DFT results

* SnHfS2Se2 (space group #8): LDA (remark: doubtful: it includes the strain energy of another functional's geometry) E_form -0.90 eV atom⁻¹
* Pt4Ru (space group #87): LDA average volume per atom 14.3 Å^3/atom
* InHCl (space group I4/mmm), at 4 GPa: evGW@r2SCAN calculated bandgap energy 4.12 eV
* Ga2MgO4 (space group #63): r2SCAN average volume per atom 9.4 Å^3/atom
* Ti2SSe2Te (space group #156): LDA (remark: doubtful: it includes the strain energy of another functional's geometry) E_form -1.11 eV atom⁻¹
* Ni2CuTi (space group I4/mmm): LDA (VWN) calculated bandgap energy 0.00 eV
* AlCo2Ta (space group #225): optB88-vdW lowest ω_opt(Γ) (< 0 if imaginary) 175.4 cm-1
* Ba4AsTe2I (space group #139), same cell size and shape as Ba4SbTe2I: r2SCAN (remark: doubtful) εs 18.3